ωB97X-D3(BJ) run on gas-phase oxidative addition Cu(hfac) + SiH2Cl2 → Cu(SiH2Cl)(hfac)Cl, hfac: hexafluoroacetylacetonate (remark: a species has a lower, rearranged form; a species is a high-lying triplet, not what would really form) finished: product Si-Cl distance for the bond that was broken = 3.45 Å, Si–Cl Mayer bond order in the product (broken bond) = 0.06, new Cu–Si bond length in the product = 2.74 Å, Mayer bond index for the Cu-Si bond formed in the product = 0.30, new Cu–Cl bond length in the product = 2.12 Å, Mayer bond index for the Cu-Cl bond formed in the product = 1.06
ωB97X-D3(BJ) run on intermediate of the gas-phase addition Ta((CH3)3CN)(N(CH3)2)3 + SiH2Cl2 → Ta(SiH2ClNC(CH3)3)(N(CH3)2)3Cl, spin multiplicity 1, containing both the breaking and the forming bonds finished: Si–Cl distance (bond broken in the reaction) = 2.15 Å, Mayer bond order for the silicon–chlorine bond that undergoes cleavage in the reaction = 0.83, distance between the Ta and Cl atoms that become bonded in the reaction = 2.67 Å, MBO of the Ta–Cl bond that forms in the reaction = 0.40, distance between the Si and N atoms that become bonded in the reaction = 1.92 Å, MBO of the Si–N bond that forms in the reaction = 0.73
ωB97X-D3(BJ) run on metathesis reaction RuCl4 + SiH(CH3)3 → RuHCl3 + SiCl(CH3)3 in the gas phase finished: newly formed Si–Cl bond distance in product 2 = 2.08 Å, Mayer bond order (MBO) of the newly formed Si–Cl bond in the second product = 1.09, q(Si) (Hirshfeld, second product) = 0.39 e
ωB97X-D3(BJ) run on gas-phase addition WOF4 + SiCl(CH3)3 → W(Si(CH3)3(O))ClF4 finished: product Si-Cl distance for the bond that was broken = 3.77 Å, Si–Cl Mayer bond order in the product (broken bond) = 0.00, new W–Cl bond length in the product = 2.30 Å, Mayer bond index for the W-Cl bond formed in the product = 1.08, new Si–O bond length in the product = 1.71 Å, Mayer bond index for the Si-O bond formed in the product = 0.82
ωB97X-D3(BJ) run on gas-phase ligand-exchange intermediate (reactants RhCl(PF3)2 + SiH(CH3)3, products RhH(PF3)2 + SiCl(CH3)3), singlet, Rh–Cl not yet broken, Rh–H already formed, no other reacting bond present finished: distance between the Si and Cl atoms that become bonded in the reaction = 3.37 Å, MBO of the Si–Cl bond that forms in the reaction = 0.00
ωB97X-D3(BJ) run on transition state of the gas-phase oxidative addition Ir(EtCp)(CO) + SiH2Cl2 → Ir(SiH2Cl)(EtCp)Cl(CO), along the triplet reaction coordinate finished: length of the Si-Cl bond being cleaved = 2.72 Å, Mayer bond order (MBO) of the Si–Cl bond being broken = 0.30, r_Ir–Si (forming bond) = 2.34 Å, Mayer bond order of the forming Ir-Si bond = 0.84, r_Ir–Cl (forming bond) = 2.71 Å, Mayer bond order of the forming Ir-Cl bond = 0.48
ωB97X-D3(BJ) run on the transition state of the gas-phase ligand exchange WH3(O)Cl + SiH4 → WH4(O) + SiH3Cl, singlet path finished: r_Si–Cl (forming bond) = 2.34 Å, Mayer bond order of the forming Si-Cl bond = 0.65